First-principles data

r2SCAN meta-GGA gives the (001) surface of NbMn4P2 (space group P42/mnm) (9.0 Å film) a calculated band gap of 0.00 eV. SevenNet-l3i5 (machine-learned potential) predicts that the (001) surface of CuSnSbSe3 (space group P21/m) (8.7 Å film) has a surface energy of 0.10 J/m².